{"formula": "sulvanite-type Cu3Te4V", "sg": "P-43m, no. 215", "xc": "Boltzmann equation in r2SCAN+rVV10", "share of the lattice thermal conductivity that is tunnelling between modes at 300 K by the Boltzmann equation in r2SCAN [%]": 0.74, "ratio of the best direction's lattice thermal conductivity to the worst's at 300 K by the Boltzmann equation in r2SCAN": 1.00, "lattice thermal conductivity in its worst direction at 300 K by the Boltzmann equation in r2SCAN [W/(m K)]": 6.79, "mean width of the phonons, as a share of their frequency, at 300 K by the Boltzmann equation in r2SCAN [%]": 0.76, "mean lattice thermal conductivity at 300 K by the Boltzmann equation in r2SCAN [W/(m K)]": 6.79}
{"formula": "zircon O4ScV", "xc": "Boltzmann equation in r2SCAN", "share of the lattice thermal conductivity that is tunnelling between modes at 300 K by the Boltzmann equation in r2SCAN [%]": 19.40, "ratio of the best direction's lattice thermal conductivity to the worst's at 300 K by the Boltzmann equation in r2SCAN": 1.04, "lattice thermal conductivity in its worst direction at 300 K by the Boltzmann equation in r2SCAN [W/(m K)]": 3.79, "mean width of the phonons, as a share of their frequency, at 300 K by the Boltzmann equation in r2SCAN [%]": 3.95, "mean lattice thermal conductivity in r2SCAN at 300 K [W/(m K)]": 3.9}
{"formula": "tetragonal AlCuS4Zn2", "sg": "I-42m, no. 121", "xc": "Boltzmann equation in r2SCAN", "share of the lattice thermal conductivity that is tunnelling between modes at 300 K by the Boltzmann equation in r2SCAN [%]": 1.31, "ratio of the best direction's lattice thermal conductivity to the worst's at 300 K by the Boltzmann equation in r2SCAN": 1.01, "lattice thermal conductivity in its worst direction at 300 K by the Boltzmann equation in r2SCAN [W/(m K)]": 12.13, "mean width of the phonons, as a share of their frequency, at 300 K by the Boltzmann equation in r2SCAN [%]": 2.39, "mean lattice thermal conductivity at 300 K by the Boltzmann equation in r2SCAN [W/(m K)]": 12.18}
{"formula": "chalcopyrite AgAlTe2", "xc": "Boltzmann equation in r2SCAN+rVV10", "share of the lattice thermal conductivity that is tunnelling between modes at 300 K by the Boltzmann equation in r2SCAN [%]": 5.56, "ratio of the best direction's lattice thermal conductivity to the worst's at 300 K by the Boltzmann equation in r2SCAN": 1.10, "lattice thermal conductivity in its worst direction at 300 K by the Boltzmann equation in r2SCAN [W/(m K)]": 1.44, "mean width of the phonons, as a share of their frequency, at 300 K by the Boltzmann equation in r2SCAN [%]": 2.72, "mean lattice thermal conductivity in r2SCAN with dispersion forces at 300 K [W/(m K)]": 1.53}
{"formula": "akimotoite (MgSiO3)", "sg": "R-3", "xc": "Boltzmann equation in r2SCAN", "share of the lattice thermal conductivity that is tunnelling between modes at 300 K by the Boltzmann equation in r2SCAN [%]": 1.86, "ratio of the lattice thermal conductivity in r2SCAN at 300 K in the best direction to that in the worst": 1.4, "lattice thermal conductivity in r2SCAN at 300 K in the worst direction [W/(m K)]": 20.13, "mean width of the phonons, as a share of their frequency, in r2SCAN at 300 K [%]": 0.9, "mean lattice thermal conductivity at 300 K by the Boltzmann equation in r2SCAN [W/(m K)]": 25.44, "measured": "MgSiO3 (enstatite, Pbca): thermal conductivity = 4.5 W/(m K) (298 K, average of literature measurements, mostly 20-35 C)"}
{"formula": "rhombohedral H2HfS", "sg": "R3m, no. 160", "xc": "Boltzmann equation in r2SCAN+rVV10", "share of the lattice thermal conductivity that is tunnelling between modes at 300 K by the Boltzmann equation in r2SCAN [%]": 0.45, "ratio of the best direction's lattice thermal conductivity to the worst's at 300 K by the Boltzmann equation in r2SCAN": 1.03, "lattice thermal conductivity in its worst direction at 300 K by the Boltzmann equation in r2SCAN [W/(m K)]": 34.32, "mean width of the phonons, as a share of their frequency, at 300 K by the Boltzmann equation in r2SCAN [%]": 0.98, "mean lattice thermal conductivity at 300 K by the Boltzmann equation in r2SCAN [W/(m K)]": 35.07}
{"formula": "monoclinic Cs2P4SnZn3", "sg": "Cm, no. 8", "xc": "Boltzmann equation in r2SCAN+rVV10", "share of the lattice thermal conductivity that is tunnelling between modes at 300 K by the Boltzmann equation in r2SCAN [%]": 6.00, "ratio of the lattice thermal conductivity in r2SCAN with dispersion forces at 300 K in the best direction to that in the worst": 2.42, "lattice thermal conductivity in r2SCAN with dispersion forces at 300 K in the worst direction [W/(m K)]": 1.16, "mean width of the phonons, as a share of their frequency, in r2SCAN with dispersion forces at 300 K [%]": 2.4, "mean lattice thermal conductivity at 300 K by the Boltzmann equation in r2SCAN [W/(m K)]": 2.01}
{"formula": "monoclinic Ca2Fe2GaLaO8", "sg": "Pm, no. 6", "xc": "Boltzmann equation in r2SCAN", "share of the lattice thermal conductivity that is tunnelling between modes at 300 K by the Boltzmann equation in r2SCAN [%]": 22.13, "mean width of the phonons, as a share of their frequency, at 300 K by the Boltzmann equation in r2SCAN [%]": 3.10}
{"formula": "B1 MgO", "xc": "Boltzmann equation in r2SCAN", "share of the lattice thermal conductivity that is tunnelling between modes at 300 K by the Boltzmann equation in r2SCAN [%]": 0.40, "ratio of the best direction's lattice thermal conductivity to the worst's at 300 K by the Boltzmann equation in r2SCAN": 1.00, "lattice thermal conductivity in its worst direction at 300 K by the Boltzmann equation in r2SCAN [W/(m K)]": 58.11, "mean width of the phonons, as a share of their frequency, at 300 K by the Boltzmann equation in r2SCAN [%]": 0.72, "mean lattice thermal conductivity in r2SCAN at 300 K [W/(m K)]": 58.11, "measured": "thermal conductivity = 40 W/(m K) (298 K)"}
{"formula": "rhombohedral MgSeTeZn", "sg": "R3m, no. 160", "xc": "Boltzmann equation in r2SCAN+rVV10", "share of the lattice thermal conductivity that is tunnelling between modes at 300 K by the Boltzmann equation in r2SCAN [%]": 0.45, "ratio of the best direction's lattice thermal conductivity to the worst's at 300 K by the Boltzmann equation in r2SCAN": 1.34, "lattice thermal conductivity in its worst direction at 300 K by the Boltzmann equation in r2SCAN [W/(m K)]": 11.13, "mean width of the phonons, as a share of their frequency, at 300 K by the Boltzmann equation in r2SCAN [%]": 0.87, "mean lattice thermal conductivity at 300 K by the Boltzmann equation in r2SCAN [W/(m K)]": 13.68}
{"formula": "AlSiS", "sg": "R-3m", "xc": "Boltzmann equation in r2SCAN+D4", "share of the lattice thermal conductivity that is tunnelling between modes at 300 K by the Boltzmann equation in r2SCAN [%]": 0.31, "mean lattice thermal conductivity at 300 K by the Boltzmann equation in r2SCAN [W/(m K)]": 30.04, "mean width of the phonons, as a share of their frequency, in r2SCAN with dispersion forces at 300 K [%]": 0.5, "lattice thermal conductivity in its worst direction at 300 K by the Boltzmann equation in r2SCAN [W/(m K)]": 3.13, "ratio of the lattice thermal conductivity in r2SCAN with dispersion forces at 300 K in the best direction to that in the worst": 13.9}
{"formula": "trigonal As2Be2Ca", "sg": "P-3m1, no. 164", "xc": "Boltzmann equation in r2SCAN", "share of the lattice thermal conductivity that is tunnelling between modes at 300 K by the Boltzmann equation in r2SCAN [%]": 0.41, "ratio of the best direction's lattice thermal conductivity to the worst's at 300 K by the Boltzmann equation in r2SCAN": 1.98, "lattice thermal conductivity in its worst direction at 300 K by the Boltzmann equation in r2SCAN [W/(m K)]": 15.62, "mean width of the phonons, as a share of their frequency, at 300 K by the Boltzmann equation in r2SCAN [%]": 0.61, "mean lattice thermal conductivity in r2SCAN at 300 K [W/(m K)]": 25.81}
{"formula": "orthorhombic O7Ti2Zn3", "sg": "Cmc2_1, no. 36", "xc": "Boltzmann equation in r2SCAN", "share of the lattice thermal conductivity that is tunnelling between modes at 300 K by the Boltzmann equation in r2SCAN [%]": 33.00, "ratio of the best direction's lattice thermal conductivity to the worst's at 300 K by the Boltzmann equation in r2SCAN": 1.12, "lattice thermal conductivity in its worst direction at 300 K by the Boltzmann equation in r2SCAN [W/(m K)]": 2.70, "mean width of the phonons, as a share of their frequency, at 300 K by the Boltzmann equation in r2SCAN [%]": 4.80, "mean lattice thermal conductivity in r2SCAN at 300 K [W/(m K)]": 2.9}
{"formula": "KMgBO3", "sg": "P213", "xc": "Boltzmann equation in r2SCAN", "share of the lattice thermal conductivity that is tunnelling between modes at 300 K by the Boltzmann equation in r2SCAN [%]": 15.70, "ratio of the best direction's lattice thermal conductivity to the worst's at 300 K by the Boltzmann equation in r2SCAN": 1.00, "lattice thermal conductivity in its worst direction at 300 K by the Boltzmann equation in r2SCAN [W/(m K)]": 2.43, "mean width of the phonons, as a share of their frequency, at 300 K by the Boltzmann equation in r2SCAN [%]": 3.09, "mean lattice thermal conductivity at 300 K by the Boltzmann equation in r2SCAN [W/(m K)]": 2.43}
{"formula": "AgTa3O8", "sg": "P21/c", "xc": "Boltzmann equation in r2SCAN", "share of the lattice thermal conductivity that is tunnelling between modes at 300 K by the Boltzmann equation in r2SCAN [%]": 23.82, "ratio of the best direction's lattice thermal conductivity to the worst's at 300 K by the Boltzmann equation in r2SCAN": 2.05, "lattice thermal conductivity in its worst direction at 300 K by the Boltzmann equation in r2SCAN [W/(m K)]": 1.64, "mean width of the phonons, as a share of their frequency, at 300 K by the Boltzmann equation in r2SCAN [%]": 2.42, "mean lattice thermal conductivity in r2SCAN at 300 K [W/(m K)]": 2.43}
{"formula": "zincblende AsIn", "xc": "Boltzmann equation in r2SCAN+rVV10", "share of the lattice thermal conductivity that is tunnelling between modes at 300 K by the Boltzmann equation in r2SCAN [%]": 0.85, "ratio of the best direction's lattice thermal conductivity to the worst's at 300 K by the Boltzmann equation in r2SCAN": 1.00, "lattice thermal conductivity in its worst direction at 300 K by the Boltzmann equation in r2SCAN [W/(m K)]": 26.81, "mean width of the phonons, as a share of their frequency, at 300 K by the Boltzmann equation in r2SCAN [%]": 0.96, "mean lattice thermal conductivity in r2SCAN with dispersion forces at 300 K [W/(m K)]": 26.8, "measured": "thermal conductivity = 27 W/(m K) (zincblende, 298 K)"}